Calculated properties

Cu₂GaGePS₃ in Cm was studied in r2SCAN, where its bulk modulus K equals 85 GPa.